Calculated properties

Calculations on a Cl atom (bonded to Zr; one of 2 alike) of intact adsorbed ZrCl4 on NH2/NH-terminated β-Si3N4(10-10) with 4.5 NH2 nm⁻² and 4.5 NH nm⁻² (surface coverage 0.76 nm⁻²) with r2SCAN on r2SCAN+rVV10 geometries yield a Q_Bader of Cl (ground state) of -0.61 e, a q_Bader(Cl) with the core hole (hole charge included) of 0.07 e and a screening electrons gained by the adsorbate with the core hole (Bader count, which overstates charge transfer) of 0.19.
Calculations on interstitial Cl in Au [Fm-3m] (another low site, Cl next to 6 Au, 2.06 Å from the nearest ideal Au site) with r2SCAN yield a q_Bader(Cl) of -0.40 e and a Cl Bader volume of 15.0 Å³.
With r2SCAN on r2SCAN+rVV10 geometries, we obtain for a Cl atom (bonded to Hf, and to Ta of the surface) of intact adsorbed HfCl4 on amorphous Ta2O5 with 4.7 OH groups/nm² (surface coverage 0.79 nm⁻²) (remark: one small patch, and a learned potential made the glass; the surface is metastable, as it has a lower form) a Q_Bader of Cl (ground state) of -0.66 e, a q_Bader(Cl) with the core hole (hole charge included) of 0.03 e and a screening electrons gained by the adsorbate with the core hole (Bader count, which overstates charge transfer) of 0.21.
With r2SCAN on r2SCAN+rVV10 geometries, we obtain for a Cl atom (in Cl3Ti; bonded to Ti, and to 2 Zn of the surface) of reacted TiCl4 (split into Cl3Ti (on F, O and Zn) and Cl (on Zn)) on fluorinated wurtzite ZnO(10-10) (F coverage 11.9 nm⁻²) (surface coverage 0.75 nm⁻²) (remark: the surface is metastable, as it has a lower form; other products may be lower) a Q_Bader of Cl (ground state) of -0.60 e, a q_Bader(Cl) with the core hole (hole charge included) of 0.04 e and a screening electrons gained by the adsorbate with the core hole (Bader count, which overstates charge transfer) of 0.31.
With r2SCAN on r2SCAN+rVV10 geometries, we obtain for a Cl atom (bonded to 3 Rh of the surface; one of 2 alike) of the adsorbed product of the step WCl4* → WCl3* + Cl* (earlier: WCl5 dissociates at its bond to Cl) on Rh(111) (clean surface) (surface coverage 1.01 nm⁻²) (remark: the product may have lower forms) a Q_Bader of Cl (ground state) of -0.40 e, a q_Bader(Cl) with the core hole (hole charge included) of 0.00 e and a screening electrons gained by the adsorbate with the core hole (Bader count, which overstates charge transfer) of 0.68.
With r2SCAN on r2SCAN+rVV10 geometries, we obtain for a Cl atom (in Cl4Si2; bonded to Si) of the adsorbed product of the step O-H* + O-Si(SiCl3)Cl2* → (O)2Si(SiCl3)Cl* + HCl (earlier: Si2Cl6 binds at O-H and loses Cl as HCl; SiCl3 = trichlorosilyl) on hydroxylated (0001) surface of α-Al2O3 with a bridging OH density of 15.3 nm⁻² (surface coverage 0.73 nm⁻²) (remark: the product may have lower forms) a Q_Bader of Cl (ground state) of -0.77 e, a q_Bader(Cl) with the core hole (hole charge included) of -0.01 e and a screening electrons gained by the adsorbate with the core hole (Bader count, which overstates charge transfer) of 0.16.
Calculations on a Cl atom (bonded to Si, and to Ir of the surface) of intact adsorbed SiMe2Cl2 on Ir(111) (clean surface) (surface coverage 0.98 nm⁻²) with r2SCAN on r2SCAN+rVV10 geometries (remark: at best metastable, as a reacted form is lower) yield a Q_Bader of Cl (ground state) of -0.69 e, a q_Bader(Cl) with the core hole (hole charge included) of -0.08 e and a screening electrons gained by the adsorbate with the core hole (Bader count, which overstates charge transfer) of 0.35.
Calculations on a Cl atom (bonded to Al, and to Zr of the surface; accepting an H bond from O) of intact adsorbed AlMe2Cl on hydroxylated monoclinic ZrO2(-111) surface (4.5 bridging OH/nm²) (surface coverage 0.75 nm⁻²) with r2SCAN on r2SCAN+rVV10 geometries (remark: partly dissociated, with a bond stretched by over 18%; a bond of the surface opens) yield a Q_Bader of Cl (ground state) of -0.78 e, a q_Bader(Cl) with the core hole (hole charge included) of -0.02 e and a screening electrons gained by the adsorbate with the core hole (Bader count, which overstates charge transfer) of 0.19.
With r2SCAN on r2SCAN+rVV10 geometries, we obtain for a Cl atom (bonded to Mo) of intact adsorbed MoOCl4 on clean TiN(100) slab (surface coverage 0.86 nm⁻²) (remark: partly dissociated, with a bond stretched by over 18%; may be in another magnetic state) a Q_Bader of Cl (ground state) of -0.53 e.
Calculations on a Cl atom (in ClF; bonded to F) of reacted ClF3 (split into ClF2 (on Hf) and F (on Hf)) on a-HfO2 (6.7 F/nm²) (surface coverage 0.84 nm⁻²) with r2SCAN on r2SCAN+rVV10 geometries (remark: one small patch, and a learned potential made the glass; the surface is metastable, as it has a lower form; other products may be lower) yield a Q_Bader of Cl (ground state) of 0.37 e.
With r2SCAN on r2SCAN+rVV10 geometries, we obtain for a Cl atom (bonded to Ga of the surface) of reacted Cl2 (split into Cl (on N) and Cl (on Ga)) on clean GaN(10-10) slab (surface coverage 1.01 nm⁻²) (remark: other products may be lower) a Q_Bader of Cl (ground state) of -0.61 e, a q_Bader(Cl) with the core hole (hole charge included) of 0.11 e and a screening electrons gained by the adsorbate with the core hole (Bader count, which overstates charge transfer) of 0.27.
Calculations on a Cl atom (bonded to Si and Co of the surface) of reacted GaCl3 (split into Cl2Ga (on Co and Si) and Cl (on Co and Si)) on clean Si-Co-Si trilayer-terminated CoSi2(111) (surface coverage 0.91 nm⁻²) with r2SCAN on r2SCAN+rVV10 geometries (remark: other products may be lower) yield a Q_Bader of Cl (ground state) of -0.67 e, a q_Bader(Cl) with the core hole (hole charge included) of -0.09 e and a screening electrons gained by the adsorbate with the core hole (Bader count, which overstates charge transfer) of 0.48.
With r2SCAN on r2SCAN+rVV10 geometries, we obtain for a Cl atom (in AlClHO; bonded to Al; accepting an H bond from O) of the adsorbed product of the step O-AlMeCl* + H2O → O-AlCl(OH)* + CH4 (earlier: AlMe2Cl monomer binds at O-H and loses Me as CH4) on hydroxylated h-La2O3(0001) with 10.0 OH nm⁻² (surface coverage 0.83 nm⁻²) (remark: one of several forms of this termination; the surface is metastable, as it has a lower form; the product may have lower forms) a Q_Bader of Cl (ground state) of -0.85 e.
Calculations on a Cl atom (bonded to 4 Cu of the surface) of reacted SiHCl3 (split into Cl2HSi (on Cu) and Cl (on Cu)) on bare Cu(100) (coverage 0.99 per nm²) with r2SCAN on r2SCAN+rVV10 geometries (remark: other products may be lower) yield a Q_Bader of Cl (ground state) of -0.56 e, a q_Bader(Cl) with the core hole (hole charge included) of -0.05 e and a screening electrons gained by the adsorbate with the core hole (Bader count, which overstates charge transfer) of 0.55.
Calculations on a Cl atom (in ClH2Si; bonded to Si; accepting an H bond from N) of the adsorbed product of the step N-H* + SiH2Cl2 → N-SiH2Cl* + HCl on (2×1)-reconstructed Si(100) surface with one Si–NH2 and one Si–H per dimer, all Si–NH2 on the same side of the row (surface coverage 0.85 nm⁻²) with r2SCAN on r2SCAN+rVV10 geometries (remark: the product may have lower forms) yield a Q_Bader of Cl (ground state) of -0.78 e, a q_Bader(Cl) with the core hole (hole charge included) of 0.01 e and a screening electrons gained by the adsorbate with the core hole (Bader count, which overstates charge transfer) of 0.18.
Calculations on Cl on S's site next to a vacancy of Zn in zinc-blende ZnS [F-43m] (charge -1, atom: Cl with 3 Zn at 2.44 Å, part of the defect) with r2SCAN yield a QTAIM atomic charge of Cl in the ground state of -0.62 e.
Calculations on a surface Cl atom (bonded to Ga of the adsorbate; 0.7 Å above the adsorbate-free surface's top heavy atom) beside reacted GaMe3 (split into C2H6ClGa (with Cl from the slab, with no bond to the surface) and CH3 (on Si)) on α-cristobalite SiO2(101) at a surface chlorine coverage of 4.9 nm⁻² (surface coverage 0.61 nm⁻²) with r2SCAN on r2SCAN+rVV10 geometries (remark: other products may be lower) yield a Q_Bader of Cl (ground state) of -0.64 e and a q_Bader(Cl) with the core hole (hole charge included) of 0.08 e.
With r2SCAN on r2SCAN+rVV10 geometries, we obtain for a Cl atom (in Cl3Ti; bonded to Ti; Cl-Ti 2.17 Å) of the adsorbed product of the step TiCl4 → TiCl3* + Cl* on clean Ge(100)-p(2×2) with buckled dimers (surface coverage 0.78 nm⁻²) (remark: the product may have lower forms; less sure, as electrons probably drifted into a level that the hole pulls down) a q_Bader(Cl) with the core hole (hole charge included) of 0.09 e and a screening electrons gained by the adsorbate with the core hole (Bader count, which overstates charge transfer) of 0.48.
With r2SCAN on r2SCAN+rVV10 geometries, we obtain for a Cl atom (bonded to Si, and to W of the surface; one of 3 alike) of intact adsorbed SiCl4 on W(110) (clean surface) (surface coverage 0.88 nm⁻²) (remark: at best metastable, as a reacted form is lower) a Q_Bader of Cl (ground state) of -0.75 e, a q_Bader(Cl) with the core hole (hole charge included) of -0.17 e and a screening electrons gained by the adsorbate with the core hole (Bader count, which overstates charge transfer) of 0.61.
Calculations on a boron substitutional on carbon next to a chlorine substitutional on carbon (B_C–Cl_C) in 4H-silicon carbide [P63mc] (4H polytype, charge -2, on the C site with 4 Si at 1.88 to 1.90 Å and the C site with 4 Si at 1.89 Å, atom: Cl with 4 Si at 2.17 to 2.62 Å, part of the defect) with r2SCAN yield a QTAIM atomic charge of Cl in the ground state of -0.89 e.
Calculations on the V_Ni–Cl complex in trinickel silicide [Pm-3m] (Cl adjacent to 4 Ni and 4 Si) with r2SCAN yield a q_Bader(Cl) of -0.58 e and a Cl Bader volume of 13.2 Å³.
With r2SCAN on r2SCAN+rVV10 geometries, we obtain for a Cl atom (bonded to 2 Al of the surface) of reacted Si2Cl6 (split into Cl4Si2 (on Al and N) and 2 × Cl (on Al)) on clean AlN(10-10) slab (surface coverage 1.08 nm⁻²) (remark: other products may be lower) a Q_Bader of Cl (ground state) of -0.81 e, a q_Bader(Cl) with the core hole (hole charge included) of -0.08 e and a screening electrons gained by the adsorbate with the core hole (Bader count, which overstates charge transfer) of 0.18.
With r2SCAN on r2SCAN+rVV10 geometries, we obtain for a Cl atom (bonded to 3 Ni of the surface) of the adsorbed product of the step MoO2Cl2 → MoO2Cl* + Cl* on bare Ni(111) (coverage 1.20 per nm²) (remark: the product may have lower forms) a Q_Bader of Cl (ground state) of -0.49 e, a q_Bader(Cl) with the core hole (hole charge included) of -0.03 e and a screening electrons gained by the adsorbate with the core hole (Bader count, which overstates charge transfer) of 0.61.